Calculated properties

Task: estimate the HSE result for O interstitial defect in a low-density amorphous InGaZnO₄ network (4.75 g cm⁻³) (remark: a learned potential made the glass; not checked against measurements, and a related check on crystals missed).
Answer: standard deviation among sites of the thermodynamic charge transition level (0/-2) 0.19 eV and site-to-site standard deviation of the charge transition level ε(0/-2) relative to the VBM 0.25 eV